Computed values

Calculations on orthorhombic Zr2Fe2Al in Immm (-1.5% axial strain in the [100] direction) with PBEsol yield a cell volume per atom of 15.7 Å³/atom.

Calculations on tetragonal CdHg2ZnTe4 in I-4 with PBEsol (remark: without LO-TO splitting) yield a top zone-centre optical mode of 174 cm^-1.

Calculations on Sc2S3 in Pbcn with HSE06 yield a calculated band gap of 2.29 eV. Experimentally, Sc2S3 (Fddd) has a band gap of 2.8 eV.

With vdW-DF2, we obtain for orthorhombic Fe2Pd in Cmmm an E_f of 0.06 eV per atom.